| Compound | Symmetry | Case | experiment | Functional | Result |
|---|---|---|---|---|---|
| HfPtSi | F-43m | under biaxial strain of +2.4% in the (001) plane | - | DFT-PBEsol | VRH Poisson's ratio 0.313; isotropic aggregate VP 4.572 km s⁻¹; shear sound speed (polycrystalline) 2.384 km s⁻¹; Debye characteristic temperature from elastic data 298.9 K |
| BaCa3S4 | Pm-3m | - | - | DFT-PBEsol | E_f -2.09 eV per atom |
| fluorite-type AuIn2 | - | under biaxial strain of +3% in the (111) plane | - | WC+SOC | electronic DOS in a window of about ±0.2 eV centered on the Fermi energy 0.359 states/eV per atom; average band velocity magnitude at EF 10.89 10⁵ m/s |
| AlB2-type titanium diboride | P6/mmm | - | a = 3.03, c = 3.229 Å (hexagonal), density = 4.5 g/cm³ (pore-free) | DFT-PBEsol | a 3.019 angstrom; lattice parameter c 3.186 angstrom; density 4.588 g/cc; mean nearest-neighbour distance 1.949 angstrom; minimum distance from Ti to its nearest neighbors 2.361 angstrom; distance from titanium to the furthest atom in its first coordination sphere 2.361 angstrom |